Computed values

compound  symmetry  case  method  remark  result
amorphous InZnO_x (In/Zn = 1/1)  -  Zn atom (bonded to 5 O; 2.54 Å from the defect) at interstitial H (charge +1; as a hydroxyl; nearest metals Zn at 2.5 Å, Zn at 2.5 Å, Zn at 2.5 Å, In at 2.7 Å and In at 2.8 Å)  LAK on r2SCAN geometries  such values missed their lab check; a learned potential made the glass; includes a lasting rearrangement of the glass  C_Q(⁶⁷Zn) -22.3 MHz
amorphous InGaO_x (In/Ga = 1/5)  -  O atom (bonded to 3 Ga at 1.85 to 1.90 Å) (the highest in coupling of 3 such), defect-free quenched configuration #7  r2SCAN with semicore states  such values missed their lab check; a learned potential made the glass  electric quadrupole coupling constant C_Q of the O-17 nucleus 6.22 MHz
amorphous GaZnO_x (Ga/Zn = 1/5)  -  O atom (bonded to 5 Zn; 3.65 Å from the defect) at interstitial H (charge +1; as a hydroxyl; nearest metals Ga at 2.5 Å, Zn at 2.6 Å, Zn at 2.9 Å, Zn at 2.9 Å and Zn at 3.0 Å)  HSE06 on r2SCAN geometries  such values missed their lab check; a learned potential made the glass  electric quadrupole coupling constant C_Q of the O-17 nucleus 2.39 MHz
ScAl$_{3}$  Pm-3m  L1₂ structure, uniaxial deformation normal to (110) with the transverse lattice parameters held fixed  r²SCAN  -  volume change at 1.2% tensile strain 1.2 %; volume change at 3% tensile strain 3.0 %; volume change at 6% tensile strain 6.0 %; volume change at 9% tensile strain 9.0 %; volume change at 12% tensile strain 12.0 %; volume change at 15% tensile strain 15.0 %
amorphous In-Ga-Zn oxide (In:Ga:Zn = 1:2:1)  -  Zn atom (bonded to 4 O; 2.89 Å from the defect) at an O vacancy (charge 0; the missing O was bonded to 1 In and 2 Ga; nearest metals Ga at 1.5 Å, Ga at 1.6 Å, In at 2.3 Å, Zn at 2.9 Å and Zn at 2.9 Å)  r²SCAN  not checked against measurements; a learned potential made the glass; with the core hole its sign may differ  Zn 1s BE shift (initial state only) vs. mean Zn BE of the defect-free film -0.44 eV; initial-state chemical shift of the Zn 1s XPS binding energy from the same atom's defect-free value 0.02 eV
bare (110)-oriented tantalum surface  -  ordered monolayer of the amine C10H6F17N (R-NH2 → RNH2*, R = 1H,1H,2H,2H-perfluorodecyl), packing density 3.72 molecules/nm², 2 per supercell  rev-vdW-DF2  not checked against measurements  reaction energy per molecule relative to the uncoated surface and gas-phase molecules (negative = favorable) -1.71 eV; reaction energy per unit area relative to the uncoated surface and gas-phase molecules (negative = favorable) -6.4 eV/nm²; Φ$_{bare}$ 5.06 eV
fluorine-passivated Si$_{0.5}$Ge$_{0.5}$(100)-2×1 surface with a single F bonded to every dimer atom  -  etch step (*Ge)(*GeF)(*Si)SiF + H(g) → (*GeF)(*Si)SiHF + *Ge• (H• breaking the Si-Ge back bond, from the Si side), at a site with one Si that starts bonded to F at 1.59, Si at 2.35, Ge at 2.39 and Ge at 2.47 Å, whose 2.39 Å bond breaks, 1.22 nm² cell  HSE06-D3(BJ)//r2SCAN+rVV10  its k-points omit Γ, so the gap may be too wide; one random arrangement of the alloy  calculated thin-slab energy gap before the reaction step, taking surface states into account 1.82 eV; energy of the highest occupied state of the initial slab, referenced to vacuum -7.36 eV; lowest unoccupied level of the slab relative to the vacuum level before reaction -5.54 eV; calculated energy gap E$_{g}$ of the thin slab with its surface states after reaction, before product desorption 0.74 eV
HfO2 on Si(001)  -  O atom (bonded to 3 Hf at 2.03 to 2.27 Å; 4.6 Å from the defect's centre; 3.3 Å into the amorphous HfO2 from the interface) at an O vacancy with added H (charge +1; 1.7 Å into the amorphous HfO2 from the interface) in a stack  HSE06 ΔSCF  atoms' shifts narrowly missed their lab check; one small model of the interface; atoms move off their sites; the passivant doesn't stay bonded at the defect  O 1s chemical shift from the average binding energy in the bulk-like region of the amorphous HfO$_{2}$ in the absence of the defect -0.37 eV
Si vacancy near the Al$_{2}$O$_{3}$/Si(001) interface  -  8.6 Å into the Si from interface 2, the lower (001) face of Si against Al2O3, at a site bonded to 4 Si  HSE  one site in one model; one charge is only metastable; a nearby site is lower; a lower state of another sort isn't counted; this method missed its lab check  energy of the +2/+1 charge transition level above the valence-band maximum of silicon -0.24 eV; (+2/+1) charge transition level below the CBM of Si 1.37 eV; thermodynamic charge-state transition energy (+2/+1) measured from the valence band top of amorphous Al$_{2}$O$_{3}$ 3.16 eV; E$_{C}$ − E$_{t}$ (+2/+1, a-Al$_{2}$O$_{3}$) 2.28 eV
monoclinic P21/c Hf$_{0.5}$Zr$_{0.5}$O$_{2}$ co-doped with Al (6.25%) and P (6.25%) on the cation sublattice  -  fully relaxed, single Hf$_{14}$Zr$_{14}$Al$_{2}$P$_{2}$O$_{64}$ SQS  DFT-LDA  not checked against measurements; a more distorted form of the stress-free monoclinic phase is lower  relative energy with respect to the ferroelectric Pca2_1 phase -50.3 meV per formula unit
HfO2  Pca21  C on O's site next to N on O's site, charge 0, spin 1/2, on the O site with 4 Hf at a mean 2.18 Å and the O site with 4 Hf at a mean 2.18 Å, about C1 symmetry, nucleus: Hf with 6 O at 2.02 to 2.25 Å and 1 N at 2.53 Å, 3.6 Å from the atom with the most spin  PBEsol on HSE06 geometries  the electron may be partly the host's own  atomic spin population (Voronoi partitioning) 0.025 electrons
a rearranged form of fluorinated hexagonal La2O3(0001), with F, after adsorbing 0.8 HF per nm²  -  1.20 nm² cell  r2SCAN+rVV10  a rebuilt layer, which a real surface needn't reach  ⟨q$_{Bader}$⟩ before modification, surface La sites taking up 1 added F 2.21 e; mean net atomic charge (Bader) after modification, surface La with 1 added F neighbours 2.23 e; avg. length of intact La–F/La–O back bonds, before modification, surface La binding 1 added F 2.450 angstrom; bond distance averaged over the intact back bonds from surface La carrying 1 added F to its F and O neighbors, after modification 2.452 angstrom